Computed values

| compound | space group | functional | average linear thermal expansion coefficient at 300 K (HSE06, full QHA) [×10⁻⁶ K⁻¹] |
|---|---|---|---|
| MgZr$_{2}$O$_{5}$ | Cmcm | fully quasi-harmonic phonons in HSE06 (with r2SCAN's k-mesh correction) | 6.3 |
| GeSi$_{7}$ | P-43m | fully quasi-harmonic phonons in HSE06 (with r2SCAN's k-mesh correction) | 3.0 |